DFT results

Formula, Symmetry, Method, Remark, Result
Li7Sn2, "Cmmm, orthorhombic", DFT-r2SCAN, -, mean Bader basin volume (Li) 4.1 Å³; mean Bader basin volume (Sn) 65.3 Å³
Ca4SnTe5, "I4/mmm, tetragonal", r2SCAN+rVV10 shifted to the HSE06 gap, -, calculated onset above band gap 0.00 eV; onset of direct absorption at 10 per μm 1.37 eV; direct absorption at 589 nm 34 per μm; efficiency of an ideal solar cell 0.5 μm thick by direct absorption 31.1 %
K2ZrTeS2, Cmcm, r2SCAN+rVV10 shifted to the HSE06 gap, -, calculated onset above band gap 0.67 eV; onset of direct absorption at 10 per μm 2.65 eV; direct absorption at 589 nm 0.43 per μm; efficiency of an ideal solar cell 0.5 μm thick by direct absorption 15.2 %
YCo4Zn, "F-43m, cubic", DFT-r2SCAN, -, interband ε2 (0.5 eV) 78; interband ε2 (0.75 eV) 70; interband ε2 (1 eV) 48; interband ε2 (1.25 eV) 30; interband ε2 (1.5 eV) 30; interband ε2 (2 eV) 18
C11H17Br2InN4OS, "P-1, triclinic", r2SCAN+rVV10, -, nearest neighbours (H–O) 0.98 Å; nearest neighbours (H–C) 1.08 Å; nearest neighbours (N–C) 1.30 Å; nearest neighbours (N–N) 1.33 Å; nearest neighbours (C–S) 1.75 Å; nearest neighbours (H–Br) 2.21 Å
Y6MgRu5, "Immm, orthorhombic", DFT-r2SCAN, -, interband ε2 (3 eV) 12; interband ε2 (5 eV) 8.8
PuNi4Au, F-43m, DFT-r2SCAN, -, states at Fermi level with spin-orbit coupling 0.71 per eV per atom
Cd3Tl2Sb3, C2/m, r2SCAN+rVV10, -, calculated band gap 0.3 eV
Li2GaH5, "I41/amd, tetragonal", r2SCAN shifted to the HSE06 gap, -, refractive index at long wavelengths 1.80; electronic permittivity 3.24; refractive index at 589 nm 1.85; birefringence at long wavelengths 0.026; birefringence at 589 nm 0.035; Abbe number 23
(O2)PdF5, "P1, triclinic", r2SCAN+rVV10, -, bulk modulus 28 GPa
SrLaAuS3, Cmcm, DFT-r2SCAN, -, distance to the next valence band 0.00 eV
Y12Fe6In, "Im-3, cubic", DFT-r2SCAN, "metallic, and in good metals electrons carry most of the heat", bulk over shear modulus 1.88; longitudinal sound speed 4.17 km/s; transverse sound speed 2.33 km/s; mean sound speed 2.59 km/s; Debye temperature 264 K; minimum lattice thermal conductivity 0.57 W/(m K)
Sc6Rh5Pd, Immm, DFT-r2SCAN, -, resistivity times mean free path along worst axis 18.0 ×10⁻¹⁶ Ω m²
Y3In2Al, "Cmmm, orthorhombic", DFT-r2SCAN, -, colour CIELAB (L*) 82; colour CIELAB (a*) 1; colour CIELAB (b*) -2; colour CIELAB (C*) 2
Na2Cl3F6, "C2/c, monoclinic", DFT-r2SCAN, -, volume 18 Å³ per atom
ordered Rb0.5K0.5AuS, "Amm2, orthorhombic", r2SCAN+rVV10, -, mean electron effective mass 0.48 electron masses